Calculated properties

[r2SCAN+U] BaO8P2V in C2/m, monoclinic: single-axis rms displacement u_rms (Ba, 0 K) = 0.040 Å, single-axis rms displacement u_rms (V, 0 K) = 0.038 Å, single-axis rms displacement u_rms (P, 0 K) = 0.040 Å, single-axis rms displacement u_rms (O, 0 K) = 0.059 Å
[r2SCAN+rVV10] RhF4 in P21/c: single-axis rms displacement u_rms (Rh, 0 K) = 0.034 Å, single-axis rms displacement u_rms (F, 0 K) = 0.063 Å
[DFT-r2SCAN] CuO4PTl in C2/c, monoclinic: single-axis rms displacement u_rms (Tl, 0 K) = 0.044 Å, single-axis rms displacement u_rms (Cu, 0 K) = 0.043 Å, single-axis rms displacement u_rms (P, 0 K) = 0.043 Å, single-axis rms displacement u_rms (O, 0 K) = 0.062 Å
[r2SCAN+rVV10] Cu2HgS2SnTe2 in Fmm2, orthorhombic: single-axis rms displacement u_rms (Cu, 0 K) = 0.055 Å, single-axis rms displacement u_rms (Hg, 0 K) = 0.046 Å, single-axis rms displacement u_rms (Sn, 0 K) = 0.040 Å, single-axis rms displacement u_rms (Te, 0 K) = 0.041 Å, single-axis rms displacement u_rms (S, 0 K) = 0.054 Å
[r2SCAN+U] K3Fe2O4 in Fdd2: single-axis rms displacement u_rms (K, 0 K) = 0.060 Å, single-axis rms displacement u_rms (Fe, 0 K) = 0.043 Å, single-axis rms displacement u_rms (O, 0 K) = 0.064 Å
[DFT-r2SCAN] O6PtSrW in P312, trigonal: single-axis rms displacement u_rms (Sr, 0 K) = 0.042 Å, single-axis rms displacement u_rms (Pt, 0 K) = 0.028 Å, single-axis rms displacement u_rms (W, 0 K) = 0.029 Å, single-axis rms displacement u_rms (O, 0 K) = 0.056 Å
[DFT-r2SCAN] Ag3F7Ge in Cm, monoclinic: single-axis rms displacement u_rms (Ag, 0 K) = 0.053 Å, single-axis rms displacement u_rms (Ge, 0 K) = 0.042 Å, single-axis rms displacement u_rms (F, 0 K) = 0.074 Å
[r2SCAN+U+rVV10] Mn3PdO8 in R-3m: single-axis rms displacement u_rms (Mn, 0 K) = 0.036 Å, single-axis rms displacement u_rms (Pd, 0 K) = 0.030 Å, single-axis rms displacement u_rms (O, 0 K) = 0.051 Å
[r2SCAN+rVV10] Ag2BaGeS3Se in P1, triclinic: single-axis rms displacement u_rms (Ag, 0 K) = 0.055 Å, single-axis rms displacement u_rms (Ba, 0 K) = 0.042 Å, single-axis rms displacement u_rms (Ge, 0 K) = 0.042 Å, single-axis rms displacement u_rms (Se, 0 K) = 0.045 Å, single-axis rms displacement u_rms (S, 0 K) = 0.055 Å
[r2SCAN+rVV10] AsIn3S3 in Cm, monoclinic: single-axis rms displacement u_rms (In, 0 K) = 0.044 Å, single-axis rms displacement u_rms (As, 0 K) = 0.044 Å, single-axis rms displacement u_rms (S, 0 K) = 0.060 Å
[r2SCAN+rVV10] ordered Mg0.5Zn0.5Se in Pmn21, orthorhombic: single-axis rms displacement u_rms (Mg, 0 K) = 0.060 Å, single-axis rms displacement u_rms (Zn, 0 K) = 0.049 Å
[r2SCAN+rVV10] ordered CdTe0.2S0.8 in R3m, rhombohedral: single-axis rms displacement u_rms (Cd, 0 K) = 0.048 Å, single-axis rms displacement u_rms (Te, 0 K) = 0.045 Å, single-axis rms displacement u_rms (S, 0 K) = 0.054 Å
[r2SCAN+rVV10] AlGaMgSe3Te in P1, triclinic: single-axis rms displacement u_rms (Mg, 0 K) = 0.062 Å, single-axis rms displacement u_rms (Ga, 0 K) = 0.045 Å, single-axis rms displacement u_rms (Al, 0 K) = 0.054 Å, single-axis rms displacement u_rms (Te, 0 K) = 0.041 Å, single-axis rms displacement u_rms (Se, 0 K) = 0.045 Å
[r2SCAN+U+rVV10] Bi3Mn4O12(NO3) in P312: single-axis rms displacement u_rms (Bi, 0 K) = 0.031 Å, single-axis rms displacement u_rms (Mn, 0 K) = 0.035 Å, single-axis rms displacement u_rms (N, 0 K) = 0.059 Å, single-axis rms displacement u_rms (O, 0 K) = 0.062 Å
[DFT-r2SCAN] IrLaP in I41md, tetragonal: single-axis rms displacement u_rms (La, 0 K) = 0.036 Å, single-axis rms displacement u_rms (Ir, 0 K) = 0.033 Å, single-axis rms displacement u_rms (P, 0 K) = 0.049 Å
[DFT-r2SCAN] AuLaO3 in P21/m, monoclinic: single-axis rms displacement u_rms (La, 0 K) = 0.033 Å, single-axis rms displacement u_rms (Au, 0 K) = 0.029 Å, single-axis rms displacement u_rms (O, 0 K) = 0.056 Å
[DFT-r2SCAN] F6GaInSi in P3m1, trigonal: single-axis rms displacement u_rms (In, 0 K) = 0.064 Å, single-axis rms displacement u_rms (Ga, 0 K) = 0.069 Å, single-axis rms displacement u_rms (Si, 0 K) = 0.054 Å, single-axis rms displacement u_rms (F, 0 K) = 0.080 Å
[r2SCAN+U] Mn2FeGaO6 in P1: single-axis rms displacement u_rms (Mn, 0 K) = 0.037 Å, single-axis rms displacement u_rms (Fe, 0 K) = 0.039 Å, single-axis rms displacement u_rms (Ga, 0 K) = 0.037 Å, single-axis rms displacement u_rms (O, 0 K) = 0.054 Å
[r2SCAN+rVV10] AuSO4 in P-1: single-axis rms displacement u_rms (Au, 0 K) = 0.038 Å, single-axis rms displacement u_rms (S, 0 K) = 0.045 Å, single-axis rms displacement u_rms (O, 0 K) = 0.065 Å
[DFT-r2SCAN] AgC4Mg3O12 in C2, monoclinic: single-axis rms displacement u_rms (Ag, 0 K) = 0.041 Å, single-axis rms displacement u_rms (Mg, 0 K) = 0.051 Å, single-axis rms displacement u_rms (C, 0 K) = 0.050 Å, single-axis rms displacement u_rms (O, 0 K) = 0.059 Å
[DFT-r2SCAN] N4SrWZn2 in I-42m, tetragonal: single-axis rms displacement u_rms (Sr, 0 K) = 0.041 Å, single-axis rms displacement u_rms (Zn, 0 K) = 0.043 Å, single-axis rms displacement u_rms (W, 0 K) = 0.027 Å, single-axis rms displacement u_rms (N, 0 K) = 0.056 Å
[r2SCAN+rVV10] Au2BaS4Sn in C2221, orthorhombic: single-axis rms displacement u_rms (Ba, 0 K) = 0.045 Å, single-axis rms displacement u_rms (Au, 0 K) = 0.040 Å, single-axis rms displacement u_rms (Sn, 0 K) = 0.041 Å, single-axis rms displacement u_rms (S, 0 K) = 0.055 Å
[DFT-r2SCAN] CsPt(SO4)2 in P-1: single-axis rms displacement u_rms (Cs, 0 K) = 0.048 Å, single-axis rms displacement u_rms (Pt, 0 K) = 0.035 Å, single-axis rms displacement u_rms (S, 0 K) = 0.047 Å, single-axis rms displacement u_rms (O, 0 K) = 0.066 Å
[DFT-r2SCAN] Cr2O8Zr in Pmn21, orthorhombic: single-axis rms displacement u_rms (Cr, 0 K) = 0.045 Å, single-axis rms displacement u_rms (Zr, 0 K) = 0.039 Å, single-axis rms displacement u_rms (O, 0 K) = 0.075 Å
[DFT-r2SCAN] ordered AgAlTe0.5S1.5 in C2, monoclinic: single-axis rms displacement u_rms (Ag, 0 K) = 0.055 Å, single-axis rms displacement u_rms (Al, 0 K) = 0.053 Å, single-axis rms displacement u_rms (Te, 0 K) = 0.041 Å, single-axis rms displacement u_rms (S, 0 K) = 0.054 Å
[DFT-r2SCAN] CoI2O6 in P21, monoclinic: single-axis rms displacement u_rms (Co, 0 K) = 0.044 Å, single-axis rms displacement u_rms (I, 0 K) = 0.035 Å, single-axis rms displacement u_rms (O, 0 K) = 0.065 Å
[DFT-r2SCAN] Na5TlF8 in I-4: single-axis rms displacement u_rms (Na, 0 K) = 0.069 Å, single-axis rms displacement u_rms (Tl, 0 K) = 0.032 Å, single-axis rms displacement u_rms (F, 0 K) = 0.066 Å
[DFT-r2SCAN] AgLuSe2 in P212121, orthorhombic: single-axis rms displacement u_rms (Ag, 0 K) = 0.055 Å, single-axis rms displacement u_rms (Lu, 0 K) = 0.036 Å, single-axis rms displacement u_rms (Se, 0 K) = 0.043 Å
[DFT-r2SCAN] IKNiO6 in P312, trigonal: single-axis rms displacement u_rms (K, 0 K) = 0.061 Å, single-axis rms displacement u_rms (Ni, 0 K) = 0.035 Å, single-axis rms displacement u_rms (I, 0 K) = 0.030 Å, single-axis rms displacement u_rms (O, 0 K) = 0.055 Å
[r2SCAN+rVV10] CuHgInTe3 in Cm, monoclinic: single-axis rms displacement u_rms (Cu, 0 K) = 0.054 Å, single-axis rms displacement u_rms (Hg, 0 K) = 0.046 Å, single-axis rms displacement u_rms (In, 0 K) = 0.044 Å, single-axis rms displacement u_rms (Te, 0 K) = 0.041 Å
[r2SCAN+rVV10] InSe3 in P1, triclinic: single-axis rms displacement u_rms (In, 0 K) = 0.044 Å, single-axis rms displacement u_rms (Se, 0 K) = 0.048 Å
[DFT-r2SCAN] LuP3O9 in Cc: single-axis rms displacement u_rms (Lu, 0 K) = 0.033 Å, single-axis rms displacement u_rms (P, 0 K) = 0.042 Å, single-axis rms displacement u_rms (O, 0 K) = 0.064 Å